Calculations on Al2SbP (P-4m2, No. 115) with DFT (PBE) yield an average electron effective mass of 0.21 m_e.
Calculations on a neutral Sb vacancy in a sheet of BiSbSe2Te (20-atom cell, from the pure elements) with PET-OMAD-S (machine-learned potential) yield an E_form of 2.32 eV.
With DFT-LDA, we obtain for tetrataenite (NiFe) (remark: doubtful: it includes the strain energy of another functional's geometry) a heat of formation of -0.01 eV per atom.
With DFT (PBE), we obtain for neutral Va_Ge (site 1 of 2) in Ge5SiN8 (I-4, No. 82) (28 atoms/cell) (remark: doubtful) a largest on-site spin moment of 0.263 μB.
Calculations on ZnSnO3 (C2/m, No. 12) with DFT (PBE) yield an arithmetic mean of the Voigt and Reuss shear moduli of 61.19 GPa, a Young's modulus E in the Hill approximation of 155.8 GPa, a Voigt-Reuss-Hill Poisson ratio ν_VRH of 0.273, a polycrystalline longitudinal sound velocity of 5.810 km/s, a polycrystalline shear wave velocity of 3.247 km/s and a Debye temperature Θ_D from the average sound velocity of 454.4 K.
Calculations on Co3NiSi8 (Pm-3m) with DFT (PBE) yield a mean density of states in a window of roughly ±0.4 eV centred on E_F of 0.301 states/eV per atom, an arithmetic mean of the Voigt and Reuss shear moduli of 71.84 GPa and a Young's modulus E in the Hill approximation of 189.4 GPa.
Calculations on TaNbTe8 (P422, No. 89) with DFT (PBEsol) yield a mass per unit volume of 7.506 g cm⁻³, an average distance from each atom to its closest neighbor of 2.867 Å, a length of lattice vector a of 6.497 Å, a lattice parameter c of 6.785 Å, an average distance from Nb to its 8 nearest neighbors of 2.867 Å and an average distance from Ta to its 8 nearest neighbors of 2.867 Å.
With DFT-LDA, we obtain for the (100) surface of GaAl2P2N (Imm2, No. 44) (d_slab = 3.6 Å) a valence band maximum below the vacuum level of 5.57 eV.
With DFT (PBE), we obtain for neutral Va_Ga (site 2 of 2) in Ga5AlN6 (P31m, No. 157) (36 atoms/cell) a mean outward relaxation of the nearest neighbours around the defect of 0.212 Å and a maximum change in position of a host atom of 0.217 Å.
Calculations on the (100) surface of BaFe2S4 (I4/m, No. 87) (d_slab = 10.9 Å) with DFT (PBE) (remark: doubtful) yield a mean density of states in a window of roughly ±0.2 eV centred on E_F of 0.875 states/eV per atom.
With DFT (PBE), we obtain for HfZr2N3 (P-3m1) a length of lattice vector a of 3.235 Å, a lattice parameter c of 7.942 Å, a mass per unit volume of 9.299 g cm⁻³, an average distance from each atom to its closest neighbor of 2.273 Å and a minimum nearest-neighbour distance of 2.260 Å.
Calculations on the (0001) surface of Ag3Cd (P63/mmc) (7.1 Å film) with DFT (PBEsol) yield a work function of 4.49 eV.
Calculations on an isolated sheet of WSSe (R3m, No. 160) (2L) with PBE+D3(BJ) yield an average distance from each atom to its closest neighbor of 2.454 Å, a thickness excluding van der Waals radii of 9.474 Å and an average interlayer distance d of 6.212 Å.
With DFT (PBE), we obtain for TiV3O8 (Cm, No. 8) a mean density of states in a window of roughly ±0.4 eV centred on E_F of 0.386 states/eV per atom, a spin polarisation near the Fermi level of 89.24 % and a largest on-site spin moment of 0.978 μB.
Calculations on the (010) surface of SbPO4 (P21/m) (18.2 Å film) with DFT (PBEsol) yield a theoretical energy gap of 3.61 eV.
Calculations on KRbSn2O3 (R-3m, No. 166) with DFT (PBE) yield a heat of formation of -1.44 eV per atom.
Calculations on the (11-20) surface of YAlInN3 (P3m1, No. 156) (d_slab = 8.1 Å) with DFT (PBEsol) yield a theoretical energy gap of 0.84 eV.
Calculations on Ba4Si5Ge3 (C2, No. 5) with DFT (PBEsol) yield an average volume per atom of 25.8 Å³/atom.
As measured, TiB2 (P6/mmm) has a work function of 4.08 eV (extrapolated to 0 K from linear high-temperature dependence). With DFT (PBEsol), we obtain for the (11-20) surface of AlB2-type TiB2 (P6/mmm) (9.1 Å film) a work function of 4.64 eV.
Calculations on the (11-20) surface of HgZnS2 (R3m, No. 160) (d_slab = 7.9 Å) with r2SCAN meta-GGA yield a CBM depth below vacuum of 4.38 eV.
Calculations on the (11-20) surface of HfSiC2 (R3m) (5.0 Å film) with PET-MAD-S 1.6 (machine-learned potential) yield a specific surface energy of 1.87 J/m².
With DFT (PBEsol), we obtain for Ti_Bi (site 2 of 2) in ScBi2FeO6 (R3, No. 146) (substitution level 1/6) a length of lattice vector a of 5.561 Å, a lattice parameter c of 14.07 Å, an average bond length at the dopant site (6 nearest neighbors) of 2.013 Å and a ΔV_atom/V_atom of -2.887 %.
With r2SCAN meta-GGA, we obtain for neutral Ge_C (site 3 of 3) in Si6C5Ge (Pmm2, No. 25) (relative to the pure elements, supercell of 48 atoms) an E_form of 3.26 eV.
With DFT (PBE), we obtain for the (010) surface of FeCoNi (Imm2, No. 44) (d_slab = 7.0 Å) (remark: doubtful: it includes the strain energy of another functional's geometry) a specific surface energy of 2.72 J/m².
Calculations on neutral H_i in Pt3ZnO6 (Cmmm, No. 65) (30 atoms/cell) with r2SCAN meta-GGA yield a net spin magnetic moment per cell of 1 μB and a largest on-site spin moment of 0.113 μB.
With SevenNet-0 (machine-learned potential), we obtain for the (11-20) surface of NiAl3 (R-3m) (4.2 Å film) a specific surface energy of 1.31 J/m².
With MACE-MPA-0+D3(BJ) (machine-learned potential), we obtain for BiSbSTe2 (C2/m, No. 12) a K_0 of 33 GPa.
With DFT (PBEsol), we obtain for neutral Va_Pt in MnPt2Ni9 (P2/m, No. 10) (24 atoms/cell) a mean density of states in a window of roughly ±0.4 eV centred on E_F of 1.374 states/eV per atom, a spin polarisation near the Fermi level of -38.73 %, a net spin magnetic moment per cell of 18.9 μB and a largest on-site spin moment of 3.149 μB.
With DFT-LDA, we obtain for the (11-20) surface of InGa2SbAs2 (P3m1, No. 156) (d_slab = 8.6 Å) a theoretical direct gap E_g,dir of 0.815 eV.
With PET-MAD-S 1.6 (machine-learned potential), we obtain for ZrTiO4 (P21212, No. 18) an average volume per atom of 11.4 Å³/atom.
Calculations on the (001) surface of ε-FeSi (P213) (4.4 Å film) with optB88-vdW yield a net magnetization of 0.82 μ_B/atom.
With WC, we obtain for TiNbSi4 (P21/m) a theoretical energy gap of 0.00 eV.